Simulation summary

| Formula | Case | Functional | Remark | Bader charge of the Y atom [e] | Total Bader charge of the ligands [e] | Outward displacement of the Y atom [Å] | Length of the Y atom's shortest bond to the surface [Å] | Number of the Y atom's remaining bonds to the surface |
|---|---|---|---|---|---|---|---|---|
| pristine bixbyite Y₂O₃(111) surface | top Y atom (originally bonded to 5 O) carrying 3 Cl and 1 THF (the surface has 3 H on its O atoms), 1.94 nm² supercell | r2SCAN+rVV10 | a state may be metastable | 2.20 | -2.42 | 0.80 | 2.15 | 3 |